| compound | space group | case | functional | remark | phonon-limited resistivity at 300 K [μΩ cm] |
|---|---|---|---|---|---|
| Nb3C2 | R3m | on the lattice of Zr3C2 | DFT (r2SCAN) | - | 73 |
| MgCoB | No. 129 | - | DFT (r2SCAN) | - | 14 |
| La2AuZnSi2 | No. 187 | - | DFT (PBEsol) | doubtful | 164 |
| Zr3CuPtNiAl3 | No. 174 | - | DFT (PBEsol) | - | 58 |
| TiNb2CN2 | No. 164 | - | DFT (r2SCAN) | - | 41 |
| SrZr2Pt2 | I4/mmm | - | DFT (r2SCAN) | - | 21 |
| RuAu | No. 164 | - | DFT (r2SCAN) | - | 16 |
| PdRh2 | I4/mmm | - | DFT (r2SCAN) | - | 12 |